| formula | system | method | remark | result |
|---|---|---|---|---|
| AlH2(hfac) adsorbed on Al/Cu-terminated η2-CuAl(001) (axes b < c < a) | hfac: hexafluoroacetylacetonate | r2SCAN+rVV10//rev-vdW-DF2 | the same calculation in rev-vdW-DF2 missed its lab check | adsorption energy (negative values indicate binding) -3.68 eV; ΔEf (vs. Al(s), H2O(g), CH4(g), HF(g), H2(g)) 5.90 eV |
| CH3OH adsorbed on Cl-precovered Ru(0001) with 5.9 Cl atoms per nm² | simulation cell of 1.02 nm² in the surface plane | RPBE//rev-vdW-DF2 | the same calculation in rev-vdW-DF2 missed its lab check on clean surfaces | adsorption energy (negative values indicate binding) -0.16 eV; change in adsorption energy relative to the clean surface (positive = weaker binding) -0.03 eV |
| PH3 adsorption complex on clean Ni(100) | molecularly adsorbed at 1.04 per nm² | rev-vdW-DF2 | the same calculation in r2SCAN+rVV10 missed its lab check; at best metastable, as a reacted form is lower in r2SCAN+rVV10 | E_ads (negative for stable adsorption) -1.47 eV |
| CF2 adsorbed on hydroxylated α-Al2O3(1-102), with 4.1 terminal OH and 4.1 bridging OH per nm² | coverage 0.82 per nm², intact | rev-vdW-DF2//r2SCAN+rVV10 | not checked against measurements; at best metastable, as a reacted form is lower in r2SCAN+rVV10 | E_ads (negative for stable adsorption) -1.56 eV |
| TiI4 adsorbed on Al-terminated γ-TiAl(110) precovered with 6.6 I per nm² | 1.37 nm² cell | rev-vdW-DF2 | this method missed its lab check on clean surfaces; the surface itself rearranges; may include a further rebuilding of the surface | adsorption energy (negative values indicate binding) -0.54 eV |
| adsorbed WOF4 on tetragonal WSi2(112) (Si termination, 12.9 O/nm² preadsorbed) | simulation cell of 1.24 nm² in the surface plane | rev-vdW-DF2 | this method missed its lab check on clean surfaces; the surface itself rearranges; it may split as it lands; may include a further rebuilding of the surface | adsorption energy (negative values indicate binding) -0.54 eV; change in adsorption energy relative to the clean surface (positive = weaker binding) 0.02 eV |
| Al(N(CH3)2)3 adsorbed on Al-terminated D023-ZrAl3(110) | - | r2SCAN+rVV10//rev-vdW-DF2 | the same calculation in rev-vdW-DF2 missed its lab check | adsorption energy (negative values indicate binding) -3.07 eV; energy of formation from Al(s), CH4(g), NH3(g) and H2(g) 2.65 eV |
| MoI4 on CO-precovered Mo(110) (10.7 CO/nm²) | simulation cell of 1.12 nm² in the surface plane | rev-vdW-DF2 | this method missed its lab check on clean surfaces; an adsorbed state may be short-lived; it may split as it lands; a ligand has nearly left the adsorbed molecule | adsorption energy (negative values indicate binding) -1.30 eV |
| HBr adsorbate on Al-terminated Al3Ti(110) bearing 8.6 Br atoms nm⁻² | simulation cell of 1.4 nm² in the surface plane | rev-vdW-DF2 | this method missed its lab check on clean surfaces; the surface itself rearranges; the layer rearranges into a lower form than its reference; the layer has a lower arrangement that the search missed; may include a further rebuilding of the surface | adsorption energy (negative values indicate binding) -0.24 eV; change in adsorption energy relative to the clean surface (positive = weaker binding) 0.04 eV |
| N2O adsorbed on O-precovered Ir(111) with 9.7 O atoms per nm² | simulation cell of 1.03 nm² in the surface plane | rev-vdW-DF2 | this method missed its lab check on clean surfaces; the search may have missed a lower arrangement of the layer | adsorption energy (negative values indicate binding) -0.22 eV |
| CH4 adsorbed on α-cristobalite SiO2(101) with 4.9 Si-H per nm² | coverage 0.61 per nm², intact | RPBE-D3//r2SCAN+rVV10 | not checked against measurements | E_ads (negative for stable adsorption) -0.15 eV |
| HBr adsorbed on Si(111), with one OH on each top Si atom | coverage 0.87 per nm², intact | r2SCAN+rVV10 | not checked against measurements; an idealized termination; at best metastable, as a reacted form is lower in r2SCAN+rVV10 | E_ads (negative for stable adsorption) -0.22 eV |